{"formula": "cyclo-CH(CH3)CH2CH2CH2CH2CH2 adsorbed on Mo(110)", "xc": "r2SCAN+rVV10//rev-vdW-DF2", "remark": "the same calculation in rev-vdW-DF2 missed its lab check on binding energies", "ΔG_ads (harmonic approximation, 200 °C, 10 Pa) [eV]": 0.28, "ΔG_ads (harmonic approximation, 300 °C, 10 Pa) [eV]": 0.53, "ΔG_ads (harmonic approximation, 400 °C, 10 Pa) [eV]": 0.78}
{"formula": "Ru(acac)2(CO)2 adsorbed on Ru(10-15)", "case": "acac: acetylacetonate", "xc": "optB88-vdW//rev-vdW-DF2", "remark": "the same calculation in rev-vdW-DF2 missed its lab check on binding energies; some starts fell apart, so it may be short-lived", "ΔG_ads (harmonic approximation, 200 °C, 10 Pa) [eV]": -1.74, "ΔG_ads (harmonic approximation, 300 °C, 10 Pa) [eV]": -1.38, "ΔG_ads (harmonic approximation, 400 °C, 10 Pa) [eV]": -1.03}
{"formula": "surface-bound SiBr2 on (10-11)-oriented hexagonal MoSi2 with silicon termination", "xc": "RPBE//rev-vdW-DF2", "remark": "the same calculation in rev-vdW-DF2 missed its lab check on binding energies; some starts fell apart, so it may be short-lived", "ΔG_ads (harmonic approximation, 200 °C, 10 Pa) [eV]": -0.23, "ΔG_ads (harmonic approximation, 300 °C, 10 Pa) [eV]": 0.04, "ΔG_ads (harmonic approximation, 400 °C, 10 Pa) [eV]": 0.30}
{"formula": "O2 on the γ-TiAl(110) surface terminated by Al", "xc": "RPBE//rev-vdW-DF2", "remark": "the same calculation in rev-vdW-DF2 missed its lab check on binding energies; a stray imaginary mode, so a lower structure may lie near; some starts fell apart, so it may be short-lived", "ΔG_ads (harmonic approximation, 200 °C, 10 Pa) [eV]": -0.37, "ΔG_ads (harmonic approximation, 300 °C, 10 Pa) [eV]": -0.14, "ΔG_ads (harmonic approximation, 400 °C, 10 Pa) [eV]": 0.08}
{"formula": "NO on Ir(111)", "xc": "optB88-vdW//rev-vdW-DF2", "remark": "the same calculation in rev-vdW-DF2 missed its lab check on binding energies", "ΔG_ads (harmonic approximation, 200 °C, 10 Pa) [eV]": -0.90, "ΔG_ads (harmonic approximation, 300 °C, 10 Pa) [eV]": -0.65, "ΔG_ads (harmonic approximation, 400 °C, 10 Pa) [eV]": -0.40}
{"formula": "Zn(C2H5)(acac) adsorbed on Rh(111)", "case": "acac: acetylacetonate", "xc": "r2SCAN+rVV10//rev-vdW-DF2", "remark": "the same calculation in rev-vdW-DF2 missed its lab check on binding energies; the slab's lower magnetic state isn't used", "ΔG_ads (harmonic approximation, 200 °C, 10 Pa) [eV]": -1.51, "ΔG_ads (harmonic approximation, 300 °C, 10 Pa) [eV]": -1.18, "ΔG_ads (harmonic approximation, 400 °C, 10 Pa) [eV]": -0.86}
{"formula": "adsorbed CH3CN on Co/Si-terminated CoSi(100)", "xc": "r2SCAN+rVV10//rev-vdW-DF2", "remark": "the same calculation in rev-vdW-DF2 missed its lab check on binding energies; the slab's lower magnetic state isn't used", "ΔG_ads (harmonic approximation, 200 °C, 10 Pa) [eV]": -0.30, "ΔG_ads (harmonic approximation, 300 °C, 10 Pa) [eV]": -0.05, "ΔG_ads (harmonic approximation, 400 °C, 10 Pa) [eV]": 0.19}
{"formula": "N2 adsorbed at the Ru/Si-terminated (110) face of CsCl-type RuSi", "xc": "rev-vdW-DF2", "remark": "this method missed its lab check on binding energies", "ΔG_ads (harmonic approximation, 200 °C, 10 Pa) [eV]": 0.56, "ΔG_ads (harmonic approximation, 300 °C, 10 Pa) [eV]": 0.78, "ΔG_ads (harmonic approximation, 400 °C, 10 Pa) [eV]": 1.00}
{"formula": "AlCl3 on the Al-terminated (001) surface of θ-phase CuAl2", "xc": "RPBE//rev-vdW-DF2", "remark": "the same calculation in rev-vdW-DF2 missed its lab check on binding energies", "ΔG_ads (harmonic approximation, 200 °C, 10 Pa) [eV]": 0.11, "ΔG_ads (harmonic approximation, 300 °C, 10 Pa) [eV]": 0.36, "ΔG_ads (harmonic approximation, 400 °C, 10 Pa) [eV]": 0.60}
{"formula": "I2 surface species on an Al3Ta(110) slab with aluminum termination", "xc": "rev-vdW-DF2", "remark": "this method missed its lab check on binding energies; some starts fell apart, so it may be short-lived", "ΔG_ads (harmonic approximation, 200 °C, 10 Pa) [eV]": -0.31, "ΔG_ads (harmonic approximation, 300 °C, 10 Pa) [eV]": -0.07, "ΔG_ads (harmonic approximation, 400 °C, 10 Pa) [eV]": 0.15}
{"formula": "SiH3Br adsorbed on Si-terminated TiSi2(111) (Strukturbericht C54)", "xc": "optB88-vdW//rev-vdW-DF2", "remark": "the same calculation in rev-vdW-DF2 missed its lab check on binding energies; a pose with a barely broken bond is lower; some starts fell apart, so it may be short-lived", "ΔG_ads (harmonic approximation, 200 °C, 10 Pa) [eV]": 0.72, "ΔG_ads (harmonic approximation, 300 °C, 10 Pa) [eV]": 0.94, "ΔG_ads (harmonic approximation, 400 °C, 10 Pa) [eV]": 1.15}
{"formula": "surface-bound SiBr2 on silicon-terminated tetragonal WSi2(112)", "xc": "optB88-vdW//rev-vdW-DF2", "remark": "the same calculation in rev-vdW-DF2 missed its lab check on binding energies", "ΔG_ads (harmonic approximation, 200 °C, 10 Pa) [eV]": -0.89, "ΔG_ads (harmonic approximation, 300 °C, 10 Pa) [eV]": -0.63, "ΔG_ads (harmonic approximation, 400 °C, 10 Pa) [eV]": -0.36}